Simulation summary

According to GGA-PBEsol, the (11-20) facet of InGa3AlP5 (R3m, No. 160) (7.8 Å thick film) has a surface energy γ of 0.80 J/m^2.
According to GGA-PBEsol, the (010) facet of BaPd2SbBi (Pmm2, No. 25) (7.3 Å thick film) (remark: doubtful: it includes the strain energy of another functional's geometry) has a surface energy γ of 0.86 J/m^2.